Simulation summary

Crystal; Symmetry; Case; Functional; Remark; Pair association energy (negative favors association) [eV]
Fe4MnSi7; I4/mmm, #139; middle dopant–dopant configuration; PBEsol+SOC; doubtful: it includes the strain energy of another functional's geometry; 0.521
Pt8GaCu7; C2/m; middle pair; HSE06; doubtful: it includes the strain energy of another functional's geometry; -0.032
Al2In13Ga9Se24; P31m; close pair; r²SCAN+D3(BJ); -; 0.224
Cd9Se8Sn; R3m, #160; two widely spaced dopants; SOGGA; doubtful: it includes the strain energy of another functional's geometry; -0.244
Pt6NbAl8; P-31m; far pair; CHGNet 0.3.0 (machine-learned potential); -; -0.023
IO3Se8Te3; P1, #1; middle dopant–dopant configuration; PBEsol+D3(BJ); doubtful: it includes the strain energy of another functional's geometry; 0.064
As5Ga8GePSb; P1, #1; dopants close together; r²SCAN+SOC; doubtful: it includes the strain energy of another functional's geometry; 0.055
N8ReSi5; P1, #1; two widely spaced dopants; LDA; doubtful: it includes the strain energy of another functional's geometry; 0.345
Hf3S5Se6TeTi3; P31m, #157; middle dopant–dopant configuration; HSE06+D3(BJ); doubtful: it includes the strain energy of another functional's geometry; -0.479
Na6P2SbSe7; Cm; close pair; HSE12s; doubtful: it includes the strain energy of another functional's geometry; -1.350
Au9Sn2W; P1, #1; dopants close together; HISS; doubtful: it includes the strain energy of another functional's geometry; -1.906
Ge8Se7Sn; P1, #1; dopants close together; SCAN+rVV10; doubtful: it includes the strain energy of another functional's geometry; -0.571
AlBa3O8SSb2; Cm, #8; middle dopant–dopant configuration; HSEsol; doubtful: it includes the strain energy of another functional's geometry; -1.556
Al4C4RhTi7; C2/m, #12; dopants close together; LDA; doubtful: it includes the strain energy of another functional's geometry; -0.646
Hf7Ir4Ti; Imma, #74; middle dopant–dopant configuration; r²SCAN; doubtful: the cells may differ in a second way, such as a distortion that only some of them made, so their differences needn't come from the stated change; -0.036
Ag3Mn3Na3STe5; P3, #143; two widely spaced dopants; r²SCAN+rVV10; "not the ground state; doubtful: it includes the strain energy of another functional's geometry"; -0.035
GeSe11Ta6; P-62m, #189; dopants close together; SG4; doubtful: it includes the strain energy of another functional's geometry; -0.460
K3Na3Pt3SbTe5; Cm, #8; dopants close together; r²SCAN+rVV10; doubtful: it includes the strain energy of another functional's geometry; -0.100
Ni2Pd2ScY11; Pm, #6; two widely spaced dopants; HSE06; doubtful: it includes the strain energy of another functional's geometry; -0.098
FO15Si2Zr6; P1, #1; dopants close together; optB88-vdW; doubtful: it includes the strain energy of another functional's geometry; 0.282
N11OSc6Y6; P-1, #2; dopants close together; MACE-MPA-0 (machine-learned potential); -; 0.233
Mg3Zn18S9P2Te10; Cm; close pair; PET-OMAD-S+D3(BJ) (machine-learned potential); doubtful: the cells may differ in a second way, such as a distortion that only some of them made, so their differences needn't come from the stated change; 0.420
Co2Fe11Ni2Pt; P4/mmm, #123; middle dopant–dopant configuration; PET-OMat-S (machine-learned potential); -; 0.043
BGe10Sn; P1, #1; middle dopant–dopant configuration; PBEsol; doubtful; 0.114
FeIn7Pt4; Immm, #71; dopants close together; PET-OMat-S (machine-learned potential); -; -0.005
O5STa2Zn; Pm, #6; two widely spaced dopants; r²SCAN; -; -0.311
Fe3Nb3O11S; P1, #1; two widely spaced dopants; MACE-MPA-0 (machine-learned potential); "not the ground state; doubtful"; 0.077
Cd7BiSe8; P-4m2; far pair; PBEsol; doubtful: the cell, or its vacuum, may be too small for this result; 0.157
S7Se4Sn2TeW4; P1, #1; two widely spaced dopants; r²SCAN+SOC; doubtful: it includes the strain energy of another functional's geometry; 0.245
Cu2K4RaRb5Sb4; Cm, #8; dopants close together; r²SCAN; doubtful: it includes the strain energy of another functional's geometry; -0.046
C9Mg2Nb16; Cm, #8; two widely spaced dopants; r²SCAN; doubtful; -0.188
As6GeIn5Rb6; C2/m, #12; dopants close together; r²SCAN; doubtful; -0.356